Computed values

AgZn2GaS4 [I-42m]
functional: the study of doping limits (r2SCAN+rVV10, against HSE06's band edges)
n-type Fermi-level pinning position below the conduction band edge: 0.93 eV
EF − EV at the p-type doping limit: 0.65 eV

Cu2CdGeSeS3 [Cm]
functional: the study of doping limits (r2SCAN, against HSE06's band edges)
n-type Fermi-level pinning position below the conduction band edge: 0.47 eV
EF − EV at the p-type doping limit: 0.24 eV

Cu2ZnSiSeS3 [Cm]
functional: the study of doping limits (r2SCAN+rVV10, against HSE06's band edges)
n-type Fermi-level pinning position below the conduction band edge: 1.50 eV
EF − EV at the p-type doping limit: 0.17 eV
lower of the n-type and p-type doping limits: 0.17 eV

Ba4Ga4SnSe12 [P-42_1c]
functional: the study of doping limits (r2SCAN+rVV10, against HSE06's band edges)
n-type Fermi-level pinning position below the conduction band edge: 0.993 eV

BaZnGeSe4 [Ama2]
functional: the study of doping limits (r2SCAN, against HSE06's band edges)
n-type Fermi-level pinning position below the conduction band edge: 0.24 eV
EF − EV at the p-type doping limit: 0.53 eV
max(n-type doping limit below CBM, p-type doping limit above VBM): 0.53 eV

K2HgSnSe4 [I-42m]
functional: the study of doping limits (r2SCAN+rVV10, against HSE06's band edges)
n-type Fermi-level pinning position below the conduction band edge: 0.345 eV

Sr3Al3TaSi2O14 [P321]
functional: the study of doping limits (r2SCAN, against HSE06's band edges)
n-type Fermi-level pinning position below the conduction band edge: 1.00 eV
EF − EV at the p-type doping limit: 1.83 eV

ordered CdTe0.8S0.2 [R3m]
functional: the study of doping limits (r2SCAN+rVV10, against HSE06's band edges)
n-type Fermi-level pinning position below the conduction band edge: -0.58 eV
EF − EV at the p-type doping limit: -0.24 eV
lower of the n-type and p-type doping limits: -0.58 eV

In6Se7 [P21/m]
functional: the study of doping limits (r2SCAN+rVV10, against HSE06's band edges)
n-type Fermi-level pinning position below the conduction band edge: 0.28 eV
EF − EV at the p-type doping limit: -0.15 eV

CsTmCdTe3 [Cmcm]
functional: the study of doping limits (r2SCAN+rVV10, against HSE06's band edges)
n-type Fermi-level pinning position below the conduction band edge: 0.46 eV
EF − EV at the p-type doping limit: -0.29 eV

CdIn4P4S [R3m]
functional: the study of doping limits (r2SCAN, against HSE06's band edges)
n-type Fermi-level pinning position below the conduction band edge: -0.20 eV
EF − EV at the p-type doping limit: 0.38 eV

Tl2CdCl8 [C2/m]
functional: the study of doping limits (r2SCAN+rVV10, against HSE06's band edges)
n-type Fermi-level pinning position below the conduction band edge: 0.46 eV
EF − EV at the p-type doping limit: 1.16 eV

ordered RuSe0.5S1.5 [P2_1]
functional: the study of doping limits (r2SCAN, against HSE06's band edges)
n-type Fermi-level pinning position below the conduction band edge: -1.241 eV
EF − EV at the p-type doping limit: -0.31 eV

Na2SnSe3 [P2_1/c]
functional: the study of doping limits (r2SCAN+rVV10, against HSE06's band edges)
n-type Fermi-level pinning position below the conduction band edge: 0.39 eV

Na2P2S6 [P21/m]
functional: the study of doping limits (r2SCAN, against HSE06's band edges)
n-type Fermi-level pinning position below the conduction band edge: 1.14 eV
EF − EV at the p-type doping limit: 0.60 eV
max(n-type doping limit below CBM, p-type doping limit above VBM): 1.14 eV

Au2SiO3 [P2_12_12_1]
functional: the study of doping limits (r2SCAN, against HSE06's band edges)
n-type Fermi-level pinning position below the conduction band edge: 1.293 eV
EF − EV at the p-type doping limit: -0.44 eV